Simulation summary

* bare amorphous Al2O3, In atom (bonded to 2 C, and to O of the surface) of intact adsorbed InMe3, coverage 0.90 per nm²: PBEsol ΔSCF on r2SCAN+rVV10 geometries (remark: not checked against measurements; one small patch, and a learned potential made the glass; partly dissociated, with a bond stretched by over 18%; at best metastable, as a reacted form is lower) In 3d5/2 CLS w.r.t. In bound to 3 C in gaseous Me3In 0.34 eV